Calculated properties

H2Cd2O2BrCl (space group P3m1, trigonal); PBEsol; a 3.697 Å; unit cell dimension c 10.40 Å; mass per unit volume 5.049 g/cm^3; mean nearest-neighbor separation 1.739 Å; shortest interatomic distance 0.982 Å
zinc-blende gallium phosphide (space group F-43m, cubic), Ge-on-P substitution, 25% Ge; PBEsol; a 5.504 Å; ⟨d⟩ from the doped site to its 4 NNs 2.417 Å; ΔV_atom/V_atom 3.610 %
HfZr3O8 (space group P-4m2), Y substituting for Zr (site 1 of 2), 8.33% Y; PBE; a 3.632 Å; unit cell dimension c 10.54 Å; ⟨d⟩ from the doped site to its 4 NNs 2.256 Å; ΔV_atom/V_atom 0.987 %
Sc2CdS4 (space group I4_1/amd, tetragonal), Cu-on-Cd substitution, 1 in 4; PBEsol; a 7.450 Å; unit cell dimension c 10.63 Å; ⟨d⟩ from the doped site to its 4 NNs 2.318 Å; ΔV_atom/V_atom -2.900 %
cubic silicon diarsenide, Te-on-As substitution, 1 in 16; PBEsol; a 6.078 Å; ⟨d⟩ from the doped site to its 4 NNs 2.668 Å; ΔV_atom/V_atom 2.350 %
Mo2S2SeTe (space group P3m1, trigonal); rev-vdW-DF2; a 3.291 Å; unit cell dimension c 12.95 Å
TiVO4 (space group Pc, monoclinic); PBEsol; a 5.413 Å; b-axis lattice constant 4.558 Å; unit cell dimension c 5.394 Å; mass per unit volume 4.488 g/cm^3; mean nearest-neighbor separation 1.847 Å; lattice angle β of the conventional cell 115.1 °
HfZrW4 (space group F-43m), Mo substituting for Hf, 1 in 4; PBE; a 7.608 Å; ⟨d⟩ from the doped site to its 16 NNs 3.180 Å; ΔV_atom/V_atom -1.015 %
Hf6C5 (space group C2/m, monoclinic); r²SCAN; a 5.691 Å; b-axis lattice constant 9.837 Å; unit cell dimension c 5.691 Å
InGa2N3 (space group P3m1, trigonal), Fe-on-Ga substitution (site 2 of 2), 1 in 8; LDA; a 3.264 Å; unit cell dimension c 8.060 Å; ⟨d⟩ from the doped site to its 4 NNs 1.957 Å; ΔV_atom/V_atom 0.032 %
ordered Hf0.4Zr0.6S2, Cl-on-S substitution (site 2 of 5) in a sheet, 1 in 20; r²SCAN; a 3.667 Å; b-axis lattice constant 15.99 Å; vertical height h between the lowest and highest atoms 2.995 Å; ⟨d⟩ from the doped site to its 3 NNs 2.714 Å; areal strain based on area per atom -0.488 %
Ag4Ga4S6TeSe (space group P1); PBE; a 6.792 Å; b-axis lattice constant 6.905 Å; unit cell dimension c 8.335 Å
ordered W0.5Mo0.5Al5 (space group P312, trigonal), In-on-Al substitution (site 4 of 5), 1 in 40; PBEsol; a 4.897 Å; unit cell dimension c 8.846 Å; ⟨d⟩ from the doped site to its 12 NNs 2.845 Å; ΔV_atom/V_atom 1.047 %
MgCd2ZnS4 (space group P3m1, trigonal), Mn-on-Zn substitution, 1 in 4; r²SCAN; a 4.044 Å; unit cell dimension c 13.21 Å; ⟨d⟩ from the doped site to its 4 NNs 2.459 Å; ΔV_atom/V_atom 0.641 %
ordered Ge0.5Si0.5O2 (space group C222_1, orthorhombic), In-on-Si substitution, 1 in 4; PBEsol; a 7.299 Å; b-axis lattice constant 7.145 Å; unit cell dimension c 7.179 Å; ⟨d⟩ from the doped site to its 4 NNs 2.027 Å; ΔV_atom/V_atom 6.970 %
CuBi2 (space group I4/mcm, tetragonal), Ag-on-Cu substitution, 1 in 8; PBEsol; a 7.120 Å; unit cell dimension c 5.611 Å; ⟨d⟩ from the doped site to its 10 NNs 3.058 Å; ΔV_atom/V_atom 1.432 %
Hf2Mo2C3 (space group R3m, rhombohedral); PBEsol; a 3.124 Å; unit cell dimension c 30.39 Å
YScAlN3 (space group P3m1), Ge substituting for Al, 1 in 4; PBEsol; a 3.168 Å; unit cell dimension c 7.758 Å; ⟨d⟩ from the doped site to its 6 NNs 2.131 Å; ΔV_atom/V_atom -0.090 %
ordered Na0.5Li0.5C (space group Imm2, orthorhombic); PBE; a 4.060 Å; b-axis lattice constant 5.099 Å; unit cell dimension c 5.989 Å
Ga2AlAsSb2 (space group C2), Se substituting for Sb (next to 4 Ga), 1 in 10; r²SCAN; a 5.984 Å; b-axis lattice constant 17.97 Å; unit cell dimension c 4.222 Å; ⟨d⟩ from the doped site to its 4 NNs 2.595 Å; ΔV_atom/V_atom -0.148 %
Zr2Ti3N5 (space group R-3m), Hf substituting for Zr, 1 in 8; PBEsol; a 3.076 Å; unit cell dimension c 37.64 Å; ⟨d⟩ from the doped site to its 6 NNs 2.215 Å; ΔV_atom/V_atom -0.151 %
alpha-vanadium pentoxide, N-on-O substitution (1-fold site), 10% N; PBE+D3(BJ); a 3.585 Å; b-axis lattice constant 11.86 Å; unit cell dimension c 4.138 Å; avg. dopant–NN distance 1.682 Å; ΔV_atom/V_atom -2.263 %
Zn4S3Se (space group Pm), In substituting for Zn (site 1 of 4), 12.5% In; PBEsol; a 6.430 Å; b-axis lattice constant 3.890 Å; unit cell dimension c 6.762 Å; ⟨d⟩ from the doped site to its 4 NNs 2.599 Å; ΔV_atom/V_atom 5.663 %
ordered Si0.125Ge0.875 (space group R3m, rhombohedral), under +1.6% of biaxial strain in the (111) plane; PBEsol; a 8.121 Å; unit cell dimension c 9.719 Å
Co3NiSi4 (space group R3); PBE; a 6.277 Å; unit cell dimension c 7.729 Å
TaWS4 (space group P-3m1, trigonal); r2SCAN+D3(BJ); a 3.246 Å; unit cell dimension c 24.61 Å
ordered Sn0.5Si0.5O2 (space group P-42_1m, tetragonal); r²SCAN; a 4.466 Å; unit cell dimension c 5.923 Å; mass per unit volume 5.926 g/cm^3; mean nearest-neighbor separation 1.831 Å; shortest interatomic distance 1.792 Å
CoNi2Si6 (space group Immm); PBEsol; a 3.779 Å; b-axis lattice constant 5.350 Å; unit cell dimension c 11.32 Å; mass per unit volume 5.005 g/cm^3; mean nearest-neighbor separation 2.302 Å; shortest interatomic distance 2.295 Å
InGaN2 (space group R3m), Se substituting for N (next to 1 Ga and 3 In), 1 in 14; PBE; a 3.449 Å; unit cell dimension c 17.07 Å; ⟨d⟩ from the doped site to its 4 NNs 2.497 Å; ΔV_atom/V_atom 5.825 %
WMoSeTe3 (space group P3m1, trigonal), P-on-Te substitution (site 1 of 3), 1 in 12; rev-vdW-DF2; a 3.465 Å; unit cell dimension c 13.63 Å; ⟨d⟩ from the doped site to its 3 NNs 2.399 Å; ΔV_atom/V_atom -2.012 %
In4Ga3P6As (space group Cm, monoclinic); PBEsol; a 17.64 Å; b-axis lattice constant 4.033 Å; unit cell dimension c 9.903 Å; lattice angle β of the conventional cell 111.9 °
ordered Si0.5Ge0.375Sn0.125 (space group P1, triclinic); r²SCAN; a 3.996 Å; b-axis lattice constant 6.933 Å; unit cell dimension c 6.941 Å